When the gas-phase reaction V(NEtMe)4 + HF → VF(NEtMe)3 + HNEtMe is calculated with PBE0-D3(BJ) (remark: not checked against measurements; the reactants first form a complex; the barrier from the reactants' complex may be much higher), the enthalpy of activation at 298 K (one step, relative to separated reactants) is -37.2 kJ mol⁻¹ and the entropic term ΔS‡ of the one-step barrier at 298 K and 1 bar, measured from separated reactants is -169 J/(mol K).

We ran PBE0-D3(BJ) on the gas-phase reaction SnMe(NMe2)3 + H2O → SnMe(NMe2)2(OH) + HNMe2 (remark: not checked against measurements; the barrier from the reactants' complex may be much higher) and found that its enthalpy of activation at 298 K (one step, relative to separated reactants) is -5.0 kJ mol⁻¹ and its entropic term ΔS‡ of the one-step barrier at 298 K and 1 bar, measured from separated reactants is -160 J/(mol K).